Simulation summary

In3SiF7 (Cm) by r²SCAN+rVV10 and r²SCAN → mean electronic permittivity 3.86
SrNiF6 (R-3m) by r²SCAN+U and r²SCAN → mean electronic permittivity 2.97
Zr3SnO4F6 (Fm-3m) by DFT (r2SCAN) → mean electronic permittivity 4.22
(H3O)In(HPO3)2 (P63mc) by r²SCAN+rVV10 and r²SCAN → mean electronic permittivity 2.58